With PBEsol, we obtain for Ta2Hf3N5 (C2/m, No. 12) ((001)-plane biaxial strain: +2.4%) an electronic DOS in a window of about ±0.2 eV centered on the Fermi energy of 0.311 states/eV per atom, an energy relative to the unstrained structure of 21.20 meV atom⁻¹ and a ⟨σ∥⟩ (tension positive) of 12.78 GPa.

With mBJ, we obtain for 2H-Si a hole effective mass mh* harmonically averaged over directions of 0.306 m₀. Measurements on Si (phase not stated) find a hole mass of 0.16 m_e (smallest effective mass).

With GAM, we obtain for MoCoCaSrO6 (P42/m, No. 84) (remark: doubtful: it includes the strain energy of another functional's geometry) a total-energy difference E − E(ordered I-4) of 5.948 meV atom⁻¹.

With r²SCAN+SOC, we obtain for W3CAs (Cmcm, No. 63) a cell volume per atom of 14 A^3/atom.

Calculations on Cs2SiF6 (Fm-3m) with HSE06 yield a conduction-band effective mass of 0.52 m₀.

With mBJ, we obtain for Bi4SrBaO12 (C2/m, No. 12) (+1.6% biaxial strain in (001), no Poisson relaxation) a conduction-band effective mass of 0.65 m₀.

Calculations on HfTi2PtSe8 (P2/m) (+1.2% shear strain between [100] and [010]) with rev-vdW-DF2 yield an electronic DOS in a window of about ±0.4 eV centered on the Fermi energy of 0.365 states/eV per atom, an energy relative to the unstrained structure of 0.368 meV atom⁻¹ and a shear stress τ of 0.431 GPa.

Calculations on PbSr3O4 (Pm-3m, No. 221) with HSE06 yield a unit cell dimension a of 5.165 Å, a ρ of 6.438 g/cm3 and an average nearest-neighbor distance of 2.582 Å.

Calculations on Cs4TlAs3 (Pmm2) with SG4 (remark: doubtful: it includes the strain energy of another functional's geometry) yield a heat of formation of -0.3 eV/atom.

Calculations on Li2InGaS4 (I-42m) with PBEsol (remark: doubtful) yield a hole effective mass mh* harmonically averaged over directions of 0.611 m₀.

Calculations on Cd2CuV (P4/mmm, No. 123) (at the lattice parameters of VCuGa2) with N12 yield an isotropic aggregate VS of 2.630 km s⁻¹ and a ΘD (elastic) of 373.0 K.

Calculations on LaCu2NaP2 (P-3m1, No. 164) with PET-OMAD-S (machine-learned potential) yield a compression modulus of 51 GPa.

With rMS-RPBEl, we obtain for BaNi4InO7 (F-43m) (remark: doubtful: it includes the strain energy of another functional's geometry) a heat of formation of -1.0 eV/atom.

With rev-vdW-DF2, we obtain for CoAsO4 (Pnc2, No. 30) a cell volume per atom of 9 A^3/atom.

Calculations on Mg2Ta2O7 (Fd-3m) with r2SCAN yield a heat of formation of -2.9 eV/atom.

Calculations on Co7Fe (Cmmm, No. 65) with rMS-RPBEl yield a magnetization M of 1.9 μ_B/atom.

Calculations on B2 RuTi (under +4.5% shear between [110] and [001]) with r2SCAN yield an average nearest-neighbor distance of 2.602 Å, a shortest Ru–neighbor distance in the first coordination shell of 2.602 Å and a maximum first-shell Ru–neighbour separation r_max of 2.715 Å.

Calculations on HfGe3O8 (P-1, No. 2) (P-1 ordering, 46% unlike pairs) with PBEsol0 yield a calculated energy gap of 5.2 eV.

With TASK, we obtain for Al3Co4Ge (Pmmm, No. 47) (-1% strain applied along the [001] axis) an electronic DOS in a window of about ±0.2 eV centered on the Fermi energy of 0.378 states/eV per atom, a spin polarisation in the vicinity of the Fermi level of 60.46 % and a maximum site-projected spin moment of 0.513 μB.

With HSE06+D3(BJ), we obtain for C18H10F3NO6S4 (P-1, No. 2) (at a pressure of 1 GPa) (remark: doubtful: the cell isn't fully relaxed) a calculated smallest direct gap of 1.797 eV.

Calculations on Si2AsP (Amm2, No. 38) with PET-MAD-S 1.6 (machine-learned potential) yield a lowest zone-centre optic mode frequency (negative when imaginary) of 75.28 1/cm.

Calculations on AlInBP3 (Imm2, No. 44) with HSE06 yield a calculated energy gap of 1.3 eV.

With PBEsol, we obtain for BaAl2ZrO6 (P21/c) (remark: without LO-TO splitting) a highest phonon wavenumber at q = 0 (without LO–TO splitting) of 961 1/cm.

Calculations on Cd2Mg2S3Se (C2, No. 5) with MN12-SX yield a conduction-band effective mass of 0.23 m₀.